Crystal; Case; Theory; Remark; Areal density of contacts from the film's O to the electrode's W [per nm²]; Shortest length of contacts from the film's O to the electrode's W [Å]; Mean length of contacts from the film's O to the electrode's W [Å]; Areal density of contacts from the film's Mg to the electrode's W [per nm²]; Shortest length of contacts from the film's Mg to the electrode's W [Å]; Mean length of contacts from the film's Mg to the electrode's W [Å]
a shorted capacitor of polar (Pca21) Hf0.5Zr0.5O2 (001) between W(110) electrodes; 8 cation planes thick, ordered alloy, bcc W strained to fit the film, abrupt single-domain model, polarization counted from cubic fluorite, with Mg in place of all the outermost cations and 1 O removed for each outermost cation at its top interface, polarized away from the top interface, at the interface that the polarization points away from; r2SCAN+rVV10; "not checked against measurements; the film became distorted at an interface; the film reconstructed here"; 11.4; 2.05; 2.12; 21.5; 2.95; 3.34